IrCoNiAl3 in Amm2 / v2-sregTM / net magnetic moment: 0.2 μB/atom
MgZrSb in I4/mmm, (001) surface, 7.4 Å film / PET-OMat-S (machine-learned potential) / surface energy: 0.5 J/m2
HfPd₅Cu₂ in I4/mmm / hybrid DFT (HSE06) / calculated band gap: 0.0 eV
Cs₂MnI₆ in Fm-3m / DFT (r2SCAN) / density: 4.691 g/cm³ / mean distance to the nearest neighbour: 3.029 Å / lattice constant a: 11.53 Å / mean distance from Cs to its 12 nearest neighbours: 4.079 Å
CuBC₄N₄ in P-43m, point defect As_N, 1-in-16 replacement / DFT (r2SCAN) / lattice constant a: 5.450 Å / mean distance from the doped site to its nearest neighbour: 1.641 Å / change in volume per atom: 3.594 %
YPdAuAg in I-4m2 / SevenNet-0 (machine-learned potential) (remark: doubtful: it relaxed to a cell whose proportions differ from the given one's by over 8%) / volume: 20 Å³/atom
TiMoSi in Pnma, point defect Mo_Ti⁰, 24-atom host supercell, chemical potentials taken from the elemental phases / DFT (r2SCAN) / formation energy: 1.4 eV
ZrTiFe₂Ir₂Al₂ in P-4m2, point defect Ru_Fe, 1-in-8 replacement / DFT (r2SCAN) / calculated widest gap near the Fermi level: 0.503 eV / calculated gap between filled and empty levels: 0.503 eV
HfMnIrRh in F-43m / hybrid DFT (HSE06) / calculated band gap: 0.0 eV
Pd₅Au₂Te in I4/mmm / hybrid DFT (HSE06) (remark: doubtful: it includes the strain energy of another functional's geometry) / formation energy: -0.3 eV/atom
Ti₂N₂S in Cmc2₁ / DFT-LDA / mean electron effective mass: 0.97 m_e
Ta₄AuC₃ in P6₃/mmc, point defect In_Au, 16.7% In doping / DFT (r2SCAN) / lattice constant a: 3.135 Å / lattice constant c: 24.44 Å / mean distance from the doped site to its 12 nearest neighbours: 3.059 Å / change in volume per atom: 0.586 %
VMoTaO₆ in P-42₁m / DFT (PBEsol) / lowest optical phonon at the zone centre (negative if imaginary): 107.7 cm⁻¹
RbKCaH₄ in I4mm, (100) slab, slab thickness = 4.4 Å / hybrid DFT (HSE06) / calculated smallest direct gap: 4.246 eV
Ti₂MnTe₆ in C2/m, nanosheet, 1 ML / hybrid DFT (HSE06) / calculated band gap: 0.0 eV
HfZrTaTeSe₅ in Cm / rVV10 / density of states within about 0.4 eV of the Fermi level: 0.414 states/eV per atom / energy of mixing from HfZrTaTe6 and HfZrTaSe6 in the Cm structure: 10.85 meV/atom
Ba2OsHO6 in Cm, neutral O vacancy (site 5 of 5), 30-atom cell / hybrid DFT (HSE06) (remark: not the ground state; doubtful) / calculated widest gap near the Fermi level: 0.388 eV
BaTiPt in P4/nmm, point defect Ni_Pt, 1-in-8 replacement / DFT (PBEsol) (remark: doubtful: it relaxed to a cell whose proportions differ from the given one's by over 8%) / density of states within about 0.4 eV of the Fermi level: 1.070 states/eV per atom
Cu₈Sb in I4/mmm / PET-MAD-S 1.6 (machine-learned potential) / bulk modulus: 118 GPa
Na₂PbMnBr₆ in R3, point defect S_Br (site 1 of 2), 1-in-18 replacement / r2SCAN+rVV10 / calculated widest gap near the Fermi level: 1.749 eV / calculated gap between filled and empty levels: 0.300 eV
HfTa₃Si₂ in Fmm2, point defect Cᵢ⁰, 36-atom host supercell, chemical potentials taken from the elemental phases / r2SCAN+SOC (remark: doubtful: it includes the strain energy of another functional's geometry) / formation energy: 1.2 eV
NdRhSi₃ in I4mm / hybrid DFT (HSE06) / net magnetic moment: 0.6 μB/atom
TaCu₂Al in P4mm, point defect Ga_Al, 1-in-8 replacement / r2SCAN+D3(BJ) / substitution energy: 0.3 eV
CaZn₂GaAl, (100) thin film, approximately 10 Å in thickness, {100}-oriented in the parent tetragonal frame, cadmium in place of the outermost aluminum / DFT (PBEsol) / work function: 3.9 eV